{"formula": "Σ3 [1-10](112) symmetric tilt grain boundary in RuAl of CsCl type, doped with C on an interstitial site", "case": "1 solute atom per 0.87 nm²", "xc": "DFT-r2SCAN", "remark": "not checked against measurements; the host has moments that may be an artifact", "ΔE_seg for the preferred segregation site, vs an interstitial site in bulk RuAl (<0 = bound) [eV]": -1.39}